compound	symmetry	system	functional	remark	result
tantalum hemicarbide	P-3m1	Zr impurity, chemical-potential range limited by precipitation of the pure elements or by vacancies forming spontaneously, without other compounds as competing phases	optB86b-vdW on r²SCAN geometries	the same calculation in r2SCAN missed its lab check	equilibrium activation energy of diffusion by Ta vacancies, from its most stable site (Ta-rich) 8.61 eV; equilibrium activation energy of diffusion by Ta vacancies, from its most stable site (C-rich) 7.61 eV
tantalum nitride	P-62m	Ag impurity, chemical-potential range limited by precipitation of the pure elements or by vacancies forming spontaneously, without other compounds as competing phases	optB86b-vdW on r²SCAN geometries	the same calculation in r2SCAN missed its lab check; may not be converged with the cell's size; this route is in doubt	equilibrium activation energy of diffusion by Ta vacancies, from its most stable site (Ta-rich) 6.87 eV; equilibrium activation energy of diffusion by Ta vacancies, from its most stable site (N-rich) 4.19 eV